Ca2Pb3Ga3 in P-4m2
functional: PBEsol
density: 7.811 g/cm³
mean distance to the nearest neighbour: 3.191 Å
lattice constant a: 4.561 Å
lattice constant c: 9.307 Å
mean distance from the Ga site to its 12 nearest neighbours: 3.231 Å

PbSiO3 in Pm-3m, biaxial ε∥ = -0.8%, (111) plane
functional: PBE
mean electron mass: 0.29 electron masses

W2MoS3Se3 in Cm, biaxial ε∥ = +0.8%, (001) plane
functional: GFN1-xTB (tight binding)
volume: 18.2 Å³ per atom

NaBiTiSnO6 in R3
functional: SCAN
mean electron mass: 0.74 electron masses